With PBEsol on HSE06 geometries, we obtain for the complex formed by Sn substituting for Ga and a missing Zn atom in ZnGaInO$_4$ (space group P2/m, No. 10) (Ga/Zn row ordering, 0 charge state, spin-1/2, near-C1 symmetry) (remark: this charge is never the stable one) a total spin-up minus spin-down population of the Ga atoms of -0.01 electrons, a total spin-up minus spin-down population of the In atoms of -0.01 electrons, a total spin-up minus spin-down population of the O atoms of 0.97 electrons, a total spin-up minus spin-down population of the Sn atoms of 0.00 electrons and a total spin-up minus spin-down population of the Zn atoms of 0.05 electrons. With PBEsol on HSE06 geometries, we obtain for the complex formed by Si substituting for Ga and a missing Ga atom in GaN (+1 charge state, S = 3/2, symmetry close to C1) (remark: a state with opposed spins is lower; the ground state is unsure) a total spin-up minus spin-down population of the Ga atoms of 0.01 electrons, a total spin-up minus spin-down population of the N atoms of 2.99 electrons and a total spin-up minus spin-down population of the Si atoms of 0.00 electrons. Calculations on W substituting for Ga in beta-Ga$_2$O$_3$ (charge state +2, total spin 1/2, Ga site with CN = 6 (avg. Ga–O 2.00 Å), point group ≈ Cs) with r²SCAN on HSE06 geometries yield a total spin-up minus spin-down population of the Ga atoms of 0.06 electrons, a total spin-up minus spin-down population of the O atoms of 0.20 electrons and a total spin-up minus spin-down population of the W atoms of 0.74 electrons. With HSE06, we obtain for a missing P atom in GaP (q = 0, S = 1/2, approximate Cs symmetry) (remark: this charge is never the stable one) a total spin-up minus spin-down population of the Ga atoms of 0.65 electrons and a total spin-up minus spin-down population of the P atoms of 0.35 electrons.